Q: What does r2SCAN+rVV10 give for a 5-atom Mo cluster on Ti(0001) (lowest form found, unreacted with the surface) (remark: this method missed its lab check; rests on an intact structure that is metastable against reacting with the surface; the slab's magnetism may be an artefact)?
A: The energy required to detach a single atom from the cluster onto the bare surface as an isolated adatom is 0.90 eV and the splitting energy into 3-atom + 2-atom adsorbed clusters is 1.17 eV.

Task: estimate the PBEsol result for 6-atom Sn cluster on H-passivated Si(111) with one H per surface Si atom (lowest-energy structure found, unreacted with the surface) (remark: the same calculation in r2SCAN+rVV10 missed its lab check; rests on an intact structure that is metastable against reacting with the surface; a cluster changed between flat and heaped in this method; the flat form isn't level).
Answer: energy required to detach a single atom from the cluster onto the bare surface as an isolated adatom 2.83 eV, splitting energy into 4-atom + 2-atom adsorbed clusters 3.53 eV and splitting energy into 3-atom + 3-atom adsorbed clusters 3.76 eV

Q: What does RPBE give for a supported Zn_3 cluster on bare TiN(111), Ti-terminated (lowest-energy structure found, unreacted with the surface) (remark: the same calculation in r2SCAN+rVV10 missed its lab check; the program warned about an electronic state; the slab's magnetism may be an artefact)?
A: The energy required to detach a single atom from the cluster onto the bare surface as an isolated adatom is 0.15 eV.

Q: What does r2SCAN+rVV10 give for Mo_3/α-cristobalite SiO2(101) with 4.9 single Si–OH groups per nm² (lowest-energy structure found, unreacted with the surface) (remark: this method missed its lab check; may include a change of the surface itself; rests on an intact structure that is metastable against reacting with the surface; the flat form isn't level)?
A: The energy required to detach a single atom from the cluster onto the bare surface as an isolated adatom is 1.86 eV.

Q: What does RPBE give for Pd5/Cu(111) (lowest-energy structure found, unreacted with the surface) (remark: the same calculation in r2SCAN+rVV10 missed its lab check; a larger cell may hold a lower, longer shape)?
A: The energy required to detach a single atom from the cluster onto the bare surface as an isolated adatom is 0.47 eV.

Task: estimate the RPBE result for a 4-atom Pt cluster on bare ZrN(100) (lowest form found, unreacted with the surface) (remark: the same calculation in r2SCAN+rVV10 missed its lab check; the program warned about an electronic state).
Answer: energy required to detach a single atom from the cluster onto the bare surface as an isolated adatom 0.45 eV

Task: estimate the RPBE result for the clean TiC(100) surface with an adsorbed Ti_4 cluster (lowest-energy structure found, unreacted with the surface) (remark: the same calculation in r2SCAN+rVV10 missed its lab check; rests on an intact structure that is metastable against reacting with the surface; the program warned about an electronic state).
Answer: energy required to detach a single atom from the cluster onto the bare surface as an isolated adatom 0.63 eV

Q: What does rev-vdW-DF2 give for a 6-atom Au cluster on graphene (lowest form found, unreacted with the surface) (remark: the same calculation in r2SCAN+rVV10 missed its lab check; a larger cell may hold a lower, longer shape)?
A: The energy required to detach a single atom from the cluster onto the bare surface as an isolated adatom is 2.89 eV.

Task: estimate the PBEsol result for a 5-atom Cu cluster on Ge(100)-(2×1), with one H on each dimer atom (lowest form found, unreacted with the surface) (remark: the same calculation in r2SCAN+rVV10 missed its lab check; an atom lies within the surface; may include a change of the surface itself; includes the cost of raising sunken adatoms to the surface; rests on an intact structure that is metastable against reacting with the surface).
Answer: energy required to detach a single atom from the cluster onto the bare surface as an isolated adatom 0.94 eV

Task: estimate the rev-vdW-DF2 result for cluster of 6 W atoms on freestanding single-layer MoS2 with one S vacancy per 16 top-layer S sites (lowest-energy structure found, unreacted with the surface) (remark: the same calculation in r2SCAN+rVV10 missed its lab check; each separated part has a vacancy of its own; rests on an intact structure that is metastable against reacting with the surface).
Answer: energy required to detach a single atom from the cluster onto the bare surface as an isolated adatom 0.91 eV, splitting energy into 4-atom + 2-atom adsorbed clusters 2.14 eV and splitting energy into 3-atom + 3-atom adsorbed clusters 2.75 eV

Q: What does PBEsol give for a 4-atom Mo cluster on hydroxylated monoclinic HfO2(-111), with 2.3 terminal OH and 2.3 bridging OH per nm² (lowest-energy structure found, unreacted with the surface) (remark: the same calculation in r2SCAN+rVV10 missed its lab check; may include a change of the surface itself; rests on an intact structure that is metastable against reacting with the surface; a cluster reacted with the surface in this method)?
A: The energy required to detach a single atom from the cluster onto the bare surface as an isolated adatom is 3.58 eV.

Q: What does PBEsol give for a 6-atom Mn cluster on monolayer h-BN (lowest form found, unreacted with the surface) (remark: the same calculation in r2SCAN+rVV10 missed its lab check; the program warned about an electronic state; a cluster changed between flat and heaped in this method)?
A: The energy required to detach a single atom from the cluster onto the bare surface as an isolated adatom is 2.94 eV.

Q: What does PBEsol give for a 6-atom W cluster on hydroxylated α-Al2O3(0001), with 15.3 bridging OH per nm² (lowest form found, unreacted with the surface) (remark: the same calculation in r2SCAN+rVV10 missed its lab check; may include a change of the surface itself; rests on an intact structure that is metastable against reacting with the surface)?
A: The energy required to detach a single atom from the cluster onto the bare surface as an isolated adatom is 5.50 eV.

Task: estimate the r2SCAN+rVV10 result for a 6-atom cobalt nucleus on the surface of monolayer MoSe2 (lowest-energy structure found, unreacted with the surface) (remark: this method missed its lab check; rests on an intact structure that is metastable against reacting with the surface).
Answer: energy required to detach a single atom from the cluster onto the bare surface as an isolated adatom 1.58 eV, splitting energy into 4-atom + 2-atom adsorbed clusters 1.96 eV and splitting energy into 3-atom + 3-atom adsorbed clusters 2.56 eV

Q: What does PBEsol give for a 6-atom Au cluster on monolayer WS2 (lowest form found, unreacted with the surface) (remark: the same calculation in r2SCAN+rVV10 missed its lab check; the program warned about an electronic state)?
A: The energy required to detach a single atom from the cluster onto the bare surface as an isolated adatom is 2.52 eV.

Task: estimate the r2SCAN+rVV10 result for the Rh_5 cluster on Ru(0001) with a 1/4 ML (2×2) O overlayer in hcp hollow sites (lowest-energy structure found, unreacted with the surface) (remark: this method missed its lab check; a larger cell may hold a lower, longer shape; rests on an intact structure that is metastable against reacting with the surface; the program warned about an electronic state; the slab's magnetism may be an artefact).
Answer: energy required to detach a single atom from the cluster onto the bare surface as an isolated adatom 0.94 eV